DFT results

Q: What does r2SCAN+rVV10 give for the Ibam SiS2(100)/R-3m Sr3P2O8(0001) interface?
A: The separation work is 0.181 J/m2, the shortest interfacial contact distance is 3.27 Å and the interfacial dipole is 0.106 eV.

Task: estimate the r2SCAN+rVV10 result for bilayer MgPSe3.
Answer: normal traction–separation stiffness 43.1 GPa/nm, interfacial shear stiffness 13.2 GPa/nm and van der Waals gap (nucleus to nucleus) 3.34 Å

Q: What does r2SCAN+rVV10 give for the C2/m Sb2AsS2(20-1)/Pnma Sb2S3(100) interface?
A: The separation work is 0.348 J/m2, the shortest interfacial contact distance is 3.11 Å and the interfacial dipole is -0.122 eV.

Task: estimate the r2SCAN+rVV10 result for the Pnma SrGd2O4(001)/I4/mmm Sr2TiO4(110) interface.
Answer: separation work 1.36 J/m2, shortest interfacial contact distance 1.90 Å and interfacial dipole -0.155 eV

Task: estimate the r2SCAN+rVV10 result for the Pm-3m NdCd(100)/R-3m Ca2AsI(0001) interface, lattice match 3 (remark: this method failed a lab check: work of separation).
Answer: separation work 0.647 J/m2

Task: estimate the r2SCAN+rVV10 with HSE06 band edges result for P3121 AlAsO4(0001) on P63/mmc WSe2(0001).
Answer: band offset VBM(AlAsO4) − VBM(WSe2) -3.75 eV and band offset CBM(AlAsO4) − CBM(WSe2) 1.07 eV

Q: What does r2SCAN give for tetragonal Co5Rh4 (space group #139)?
A: The B_0 is 218 GPa.

Q: What does HSE06 with r2SCAN's spin-orbit shift give for HfSSe on Mo0.25W0.75Te2 (remark: unreliable, as it has next to no gap)?
A: The calculated bandgap of Mo0.25W0.75Te2 is 1.22 eV and the calculated bandgap of HfSSe is 1.41 eV.

Q: What does r2SCAN give for ZrO2 with an Al3Ca metal gate (remark: a learned potential made the glass)?
A: The vacuum work function of the separated metal slab is 2.89 eV and the ideal work of separation with unrelaxed surfaces is 1.94 J/m2.

Task: estimate the r2SCAN+rVV10 with HSE06 band edges result for F-43m InP(110) grown on R-3m B6As(10-11).
Answer: band offset VBM(InP) − VBM(B6As) 0.646 eV and band offset CBM(InP) − CBM(B6As) -1.36 eV

Q: What does r2SCAN+rVV10 give for the Pna2_1 BiInO3(100)/Fd-3m Si(100) interface, lattice match 2?
A: The separation work is 1.90 J/m2, the shortest interfacial contact distance is 1.63 Å and the interfacial dipole is -0.716 eV.

Q: What does r2SCAN+rVV10 with HSE06 band edges give for Fm-3m RbBr(110) grown on F-43m AlP(110), lattice match 2?
A: The band offset VBM(RbBr) − VBM(AlP) is -2.70 eV and the band offset CBM(RbBr) − CBM(AlP) is 0.399 eV.

Task: estimate the r2SCAN+rVV10 result for Fm-3m NaCl(100) on Fm-3m SrF2(110).
Answer: separation work 0.626 J/m2, shortest interfacial contact distance 2.38 Å and interfacial dipole 1.62 eV

Task: estimate the r2SCAN+rVV10 result for the Pnma GdGaO3(110)/R-3c Al2O3(01-12) interface.
Answer: separation work 2.29 J/m2, shortest interfacial contact distance 1.78 Å and interfacial dipole -0.617 eV

Q: What does r2SCAN+rVV10 give for the R-3m MgB9N(0001)/I4_1/amd SrCu2O2(100) interface?
A: The separation work is 1.38 J/m2, the shortest interfacial contact distance is 2.04 Å and the interfacial dipole is 0.693 eV.

Task: estimate the r2SCAN+rVV10 with HSE06 band edges result for P42/mnm TaO2(100) on R-3m MgCN2(11-20), fit 4 (remark: this method failed a lab check: a barrier's change between two metals on one substrate).
Answer: barrier height Φ_Bn 1.27 eV and barrier height Φ_Bp 3.76 eV

Task: estimate the r2SCAN+rVV10 result for the P-31m BaSb2O6(10-11)/Fm-3m CaF2(110) interface.
Answer: separation work 0.982 J/m2, shortest interfacial contact distance 2.09 Å and interfacial dipole 1.42 eV

Q: What does r2SCAN+rVV10 give for the P4_2/mnm CoF2(110)/Pnma SrZnO2(101) interface?
A: The separation work is 1.09 J/m2, the shortest interfacial contact distance is 1.94 Å and the interfacial dipole is 1.61 eV.

Task: estimate the r2SCAN+rVV10 with HSE06 band edges result for the Fm-3m CoSi2(111)/Pnma YScO3(110) interface (remark: this method failed a lab check: a barrier's change between two metals on one substrate).
Answer: barrier height Φ_Bn 2.13 eV and barrier height Φ_Bp 4.17 eV

Q: What does r2SCAN+rVV10 give for the Fd-3m C(110)/C2/m BaBiO3(111) interface?
A: The shortest interfacial contact distance is 1.37 Å.

Q: What does r2SCAN+rVV10 give for orthorhombic BaGe2 (space group #62)?
A: The shear modulus is 21 GPa and the Young's modulus of elasticity is 53 GPa.

Task: estimate the r2SCAN+rVV10 result for the Pnma BaCu2Se2(100)/I-42d AgAlSe2(110) interface.
Answer: separation work 0.891 J/m2, shortest interfacial contact distance 2.34 Å and interfacial dipole -0.308 eV

Task: estimate the r2SCAN+rVV10 result for the P2_13 ZrOS(110)/P6_3/mmc MoSe2(0001) interface.
Answer: separation work 0.295 J/m2, shortest interfacial contact distance 3.14 Å and interfacial dipole 0.171 eV

Q: What does r2SCAN+rVV10 with HSE06 band edges give for Tl(0001) bonded to fluorite-structured PbF2(110)?
A: The barrier height Φ_Bn is 2.01 eV.

Task: estimate the r2SCAN result for tetragonal YFeSi (space group #129).
Answer: enthalpy of formation -0.5 eV/atom

Q: What does r2SCAN+rVV10 with HSE06 band edges give for Pm-3m LaPd3(111) on P63/mmc InSe(0001) (remark: this method failed a lab check: a barrier's change between two metals on one substrate)?
A: The barrier height Φ_Bn is 0.285 eV and the barrier height Φ_Bp is 0.836 eV.

Q: What does r2SCAN+rVV10 give for Pn-3m Cu2O(111) on 4H SiC(0001)B, fit 2?
A: The shortest interfacial contact distance is 1.88 Å.

Task: estimate the r2SCAN+rVV10 result for the I4_1/a ZrGeO4(112)/P6_3/mmc InSe(0001) interface, lattice match 2.
Answer: separation work 0.293 J/m2, shortest interfacial contact distance 3.07 Å and interfacial dipole 0.149 eV

Q: What does r2SCAN+rVV10 give for Im-3m Nb(111) on C2/m Ga4GeO8(20-1) (remark: this method failed a lab check: work of separation)?
A: The separation work is 1.71 J/m2.

Q: What does r2SCAN+rVV10 with HSE06 band edges give for Pmc21 ScAlN2(010) [wurtzite (10-10)] on R-3 Ba2BiSbO6(11-20)?
A: The band offset VBM(ScAlN2) − VBM(Ba2BiSbO6) is 0.0659 eV and the band offset CBM(ScAlN2) − CBM(Ba2BiSbO6) is 1.57 eV.

Q: What does r2SCAN+rVV10 give for the Pm-3m PrMg(110)/R3c BiFeO3(11-20) interface?
A: The shortest interfacial contact distance is 2.01 Å and the interfacial dipole is 0.165 eV.

Task: estimate the r2SCAN result for rhombohedral La3BiO6 (space group #148).
Answer: first-step aluminum uptake by weight of starting material 3.7 %